Calculated properties

We ran scalar-relativistic PBE0 on an isolated pair of neutral Na and Cl atoms (lowest electronic state found, relative to the separate atoms) (remark: not checked against measurements) and found that its E_int at R = 0.4 Å is 905.7 eV, its E_int at R = 0.45 Å is 693.7 eV, its E_int at R = 0.5 Å is 522.1 eV, its E_int at R = 0.6 Å is 291.8 eV, its E_int at R = 0.7 Å is 170.6 eV and its E_int at R = 0.8 Å is 105.1 eV.
We ran scalar-relativistic LDA on an isolated pair of neutral As and Ir atoms (lowest electronic state found, relative to the separate atoms) (remark: not checked against measurements) and found that its E_int at R = 0.8 Å is 511.8 eV and its E_int at R = 0.9 Å is 312.0 eV.
When the C–La pair (neutral atoms, isolated) (lowest electronic state found, relative to the separate atoms) is calculated with scalar-relativistic Hartree-Fock (remark: not checked against measurements), the E_int at R = 1.6 Å is 0.785 eV.
We ran scalar-relativistic Hartree-Fock on an isolated pair of neutral He and Pd atoms (lowest electronic state found, relative to the separate atoms) (remark: not checked against measurements) and found that its E_int at R = 1.3 Å is 3.811 eV, its E_int at R = 1.4 Å is 2.454 eV, its E_int at R = 1.5 Å is 1.621 eV, its E_int at R = 1.6 Å is 1.107 eV, its E_int at R = 1.8 Å is 0.578 eV and its E_int at R = 2 Å is 0.348 eV.
When the Xe–Hf pair (neutral atoms, isolated) (lowest electronic state found, relative to the separate atoms) is calculated with scalar-relativistic ωB97M-V (remark: not checked against measurements; lacks spin-orbit coupling, which matters here), the E_int at R = 2 Å is 8.309 eV, the E_int at R = 2.2 Å is 4.131 eV, the E_int at R = 2.4 Å is 2.035 eV, the E_int at R = 2.6 Å is 1.017 eV, the E_int at R = 2.8 Å is 0.527 eV and the E_int at R = 3 Å is 0.287 eV.
When the Ir–Tl pair (neutral atoms, isolated) (lowest electronic state found, relative to the separate atoms) is calculated with scalar-relativistic r²SCAN (remark: not checked against measurements), the E_int at R = 0.45 Å is 8148.3 eV, the E_int at R = 0.5 Å is 5651.2 eV, the E_int at R = 0.6 Å is 2935.5 eV, the E_int at R = 0.7 Å is 1642.7 eV, the E_int at R = 0.8 Å is 959.3 eV and the E_int at R = 0.9 Å is 579.5 eV.
We ran scalar-relativistic Hartree-Fock on the Ba–Hf pair (neutral atoms, isolated) (lowest electronic state found, relative to the separate atoms) (remark: not checked against measurements) and found that its E_int at R = 0.9 Å is 493.3 eV and its E_int at R = 1 Å is 320.0 eV.
When an isolated pair of neutral S atoms (lowest electronic state found, relative to the separate atoms) is calculated with scalar-relativistic MP2 (remark: not checked against measurements), the E_int at R = 0.45 Å is 872.4 eV, the E_int at R = 0.5 Å is 646.2 eV, the E_int at R = 0.6 Å is 380.4 eV, the E_int at R = 0.7 Å is 241.8 eV, the E_int at R = 0.8 Å is 162.0 eV and the E_int at R = 0.9 Å is 108.1 eV.
When an isolated pair of neutral Fe and W atoms (lowest electronic state found, relative to the separate atoms) is calculated with scalar-relativistic LDA (remark: not checked against measurements; lacks spin-orbit coupling, which matters here), the E_int at R = 1.6 Å is -2.250 eV, the E_int at R = 1.8 Å is -4.516 eV and the E_int at R = 2 Å is -4.439 eV.
When the He–F pair (neutral atoms, isolated) (lowest electronic state found, relative to the separate atoms) is calculated with scalar-relativistic Hartree-Fock (remark: not checked against measurements), the E_int at R = 2 Å is 0.104 eV and the E_int at R = 2.2 Å is 0.043 eV.
We ran scalar-relativistic r²SCAN on the Ni–Br pair (neutral atoms, isolated) (lowest electronic state found, relative to the separate atoms) (remark: not checked against measurements) and found that its E_int at R = 0.25 Å is 10018.5 eV, its E_int at R = 0.3 Å is 6620.5 eV, its E_int at R = 0.35 Å is 4383.8 eV, its E_int at R = 0.4 Å is 2996.5 eV, its E_int at R = 0.45 Å is 2132.8 eV and its E_int at R = 0.5 Å is 1562.2 eV.
We ran scalar-relativistic CCSD(T) on the S–Au pair (neutral atoms, isolated) (lowest electronic state found, relative to the separate atoms) (remark: not checked against measurements) and found that its E_int at R = 1 Å is 134.0 eV, its E_int at R = 1.1 Å is 82.89 eV, its E_int at R = 1.2 Å is 51.52 eV, its E_int at R = 1.3 Å is 31.72 eV, its E_int at R = 1.4 Å is 18.97 eV and its E_int at R = 1.5 Å is 10.68 eV.
When the Na–Ta pair (neutral atoms, isolated) (lowest electronic state found, relative to the separate atoms) is calculated with scalar-relativistic CCSD(T) (remark: not checked against measurements; lacks spin-orbit coupling, which matters here), the E_int at R = 2 Å is 2.210 eV, the E_int at R = 2.4 Å is 0.062 eV and the E_int at R = 2.6 Å is -0.339 eV.
We ran scalar-relativistic MP2 on the Si–Sr pair (neutral atoms, isolated) (lowest electronic state found, relative to the separate atoms) (remark: not checked against measurements) and found that its E_int at R = 0.25 Å is 6157.8 eV, its E_int at R = 0.3 Å is 4008.1 eV, its E_int at R = 0.35 Å is 2749.2 eV, its E_int at R = 0.4 Å is 1975.6 eV, its E_int at R = 0.45 Å is 1465.5 eV and its E_int at R = 0.5 Å is 1092.1 eV.
We ran scalar-relativistic LDA on the Be–P pair (neutral atoms, isolated) (lowest electronic state found, relative to the separate atoms) (remark: not checked against measurements) and found that its E_int at R = 0.7 Å is 69.10 eV, its E_int at R = 0.8 Å is 45.27 eV, its E_int at R = 0.9 Å is 30.77 eV, its E_int at R = 1 Å is 20.94 eV, its E_int at R = 1.1 Å is 13.74 eV and its E_int at R = 1.2 Å is 8.438 eV.
We ran scalar-relativistic MP2 on the Ne–Na pair (neutral atoms, isolated) (lowest electronic state found, relative to the separate atoms) (remark: not checked against measurements) and found that its E_int at R = 2.4 Å is 0.174 eV, its E_int at R = 2.6 Å is 0.126 eV and its E_int at R = 2.8 Å is 0.092 eV.
We ran scalar-relativistic LDA on the Y–Cs pair (neutral atoms, isolated) (lowest electronic state found, relative to the separate atoms) (remark: not checked against measurements) and found that its E_int at R = 0.8 Å is 624.6 eV, its E_int at R = 0.9 Å is 403.5 eV, its E_int at R = 1 Å is 272.2 eV, its E_int at R = 1.1 Å is 187.7 eV, its E_int at R = 1.2 Å is 130.4 eV and its E_int at R = 1.3 Å is 92.22 eV.
We ran scalar-relativistic CCSD(T) on the N–Sb pair (neutral atoms, isolated) (lowest electronic state found, relative to the separate atoms) (remark: not checked against measurements) and found that its E_int at R = 0.15 Å is 11640.7 eV, its E_int at R = 0.2 Å is 6760.2 eV, its E_int at R = 0.25 Å is 4189.9 eV, its E_int at R = 0.3 Å is 2750.3 eV, its E_int at R = 0.35 Å is 1906.7 eV and its E_int at R = 0.4 Å is 1378.9 eV.
When the P–Co pair (neutral atoms, isolated) (lowest electronic state found, relative to the separate atoms) is calculated with scalar-relativistic MP2 (remark: not checked against measurements), the E_int at R = 0.5 Å is 795.6 eV, the E_int at R = 0.6 Å is 459.6 eV, the E_int at R = 0.7 Å is 269.3 eV, the E_int at R = 0.8 Å is 151.9 eV, the E_int at R = 0.9 Å is 86.61 eV and the E_int at R = 1 Å is 50.11 eV.
When an isolated pair of neutral Cl and Rb atoms (lowest electronic state found, relative to the separate atoms) is calculated with scalar-relativistic Hartree-Fock (remark: not checked against measurements), the E_int at R = 0.2 Å is 11530.4 eV, the E_int at R = 0.25 Å is 7061.3 eV, the E_int at R = 0.3 Å is 4605.0 eV, the E_int at R = 0.35 Å is 3181.7 eV, the E_int at R = 0.4 Å is 2303.4 eV and the E_int at R = 0.45 Å is 1687.6 eV.
When the Ge–Nb pair (neutral atoms, isolated) (lowest electronic state found, relative to the separate atoms) is calculated with scalar-relativistic LDA (remark: not checked against measurements), the E_int at R = 0.3 Å is 8319.2 eV, the E_int at R = 0.35 Å is 5605.7 eV, the E_int at R = 0.4 Å is 3874.0 eV, the E_int at R = 0.45 Å is 2774.1 eV, the E_int at R = 0.5 Å is 2051.5 eV and the E_int at R = 0.6 Å is 1091.5 eV.
When the Mn–Ru pair (neutral atoms, isolated) (lowest electronic state found, relative to the separate atoms) is calculated with scalar-relativistic r²SCAN (remark: not checked against measurements), the E_int at R = 2 Å is -1.638 eV.
We ran scalar-relativistic PBE0 on the He–Sr pair (neutral atoms, isolated) (lowest electronic state found, relative to the separate atoms) (remark: not checked against measurements) and found that its E_int at R = 0.3 Å is 683.6 eV, its E_int at R = 0.35 Å is 495.6 eV, its E_int at R = 0.4 Å is 368.6 eV, its E_int at R = 0.45 Å is 277.2 eV, its E_int at R = 0.5 Å is 210.3 eV and its E_int at R = 0.6 Å is 125.1 eV.
When the Ne–Ir pair (neutral atoms, isolated) (lowest electronic state found, relative to the separate atoms) is calculated with scalar-relativistic Hartree-Fock (remark: not checked against measurements; lacks spin-orbit coupling, which matters here), the E_int at R = 0.9 Å is 135.5 eV, the E_int at R = 1 Å is 86.71 eV, the E_int at R = 1.1 Å is 55.48 eV, the E_int at R = 1.2 Å is 35.42 eV, the E_int at R = 1.3 Å is 22.83 eV and the E_int at R = 1.4 Å is 15.03 eV.